Calculations on ludlockite Fe4PbAs10O22 (-0.5% biaxial strain parallel to (001)) with HSE06 (remark: not the ground state) yield a calculated band gap of 2.50 eV.

Calculations on ZrS [P-62m, no. 189] with MS0 yield a formation energy from the elements of -1.46 eV atom⁻¹.